Calculated properties

Crystal & Symmetry & System & Theory & Superconducting temperature by anisotropic Eliashberg theory in r2SCAN, with any correction for spin-orbit coupling [K] \\
\hline
Pd$_5$La & P6/mmm, no. 191 & - & anisotropic Eliashberg theory in r²SCAN & 3.0 \\
Ga$_3$Pd$_2$Pr & P6/mmm, no. 191 & - & anisotropic Eliashberg theory in r²SCAN & 1.7 \\
Ag$_2$PrSi$_2$ & I4/mmm, no. 139 & - & anisotropic Eliashberg theory in r²SCAN & 0.0 \\
ZrTmN$_2$ & R$\bar{3}$m, no. 166 & - & anisotropic Eliashberg theory in r²SCAN & 2.7 \\
Sc2TiN3 & I4/mmm & - & anisotropic Eliashberg theory in r²SCAN & 10.6 \\
Sc3Ni2In3 & P-62m & - & anisotropic Eliashberg theory in r²SCAN & 0.5 \\
Cd$_4$BaGe$_2$ & Cmmm, no. 65 & - & anisotropic Eliashberg theory in r²SCAN & 0.2 \\
AgMgEr & P$\bar{6}$2m, no. 189 & - & anisotropic Eliashberg theory in r²SCAN & 0.3 \\
InZn$_2$Zr$_2$ & Cmmm, no. 65 & - & anisotropic Eliashberg theory in r²SCAN & 0.1 \\
Sc$_5$O$_7$ & C2/m, no. 12 & - & anisotropic Eliashberg theory in r²SCAN & 0.0 \\
Al$_2$MoTi$_3$ & P$\bar{3}$m1, no. 164 & - & anisotropic Eliashberg theory in r²SCAN & 0.0 \\
Zr$_4$YN$_4$ & C2/m, no. 12 & spin-orbit: if heavy & anisotropic Eliashberg theory in r²SCAN & 8.6 \\
RuSc$_3$Si$_3$ & Pnma, no. 62 & - & anisotropic Eliashberg theory in r²SCAN & 1.3 \\
Sc3AlO & Pm-3m & spin-orbit: if heavy & anisotropic Eliashberg theory in r²SCAN & 0.8 \\
TcSc$_2$Ge$_2$ & P4/mbm, no. 127 & - & anisotropic Eliashberg theory in r²SCAN & 2.8 \\
In$_3$AsSe$_2$ & I4/mmm, no. 139 & spin-orbit: if heavy & anisotropic Eliashberg theory in r²SCAN & 1.9 \\